Calculated properties

crystal	symmetry	case	method	change in total relaxation volume on association of the two defects [Å^3]	largest displacement among the host lattice atoms [angstrom]	Bader charge on W [e]	minimum W-Cu distance [angstrom]	off-centre shift of tungsten relative to its lattice site [angstrom]	Bader charge on S [e]
copper	Fm-3m, No. 225	substitutional W-S pair (both on Cu sites), 108-site supercell, 3.96 Å apart, on lattice sites 3.57 Å apart, sharing no host neighbours	r2SCAN meta-GGA	1.1	0.07	0.54	2.55	0.05	-0.72